## TaNb3AsN3 (space group Pmm2)
OFR2 results
density of states within about 0.2 eV of the Fermi level: 0.435 states/eV per atom

## ZrSi₂ (space group I4/mmm, #139)
r2SCAN+rVV10 results
density of states within about 0.2 eV of the Fermi level: 0.692 states/eV per atom
mean Fermi velocity: 5.294 10⁵ m/s
energy relative to the Cmcm structure: 317.3 meV/atom

## InSbO₂ (space group R3̄m, #166)
GGA-PBEsol results
density of states within about 0.2 eV of the Fermi level: 0.159 states/eV per atom
mean Fermi velocity: 12.07 10⁵ m/s

## Nb₄W₅ (space group P3̄m1, #164)
r²SCAN results
remark: doubtful
density of states within about 0.2 eV of the Fermi level: 0.544 states/eV per atom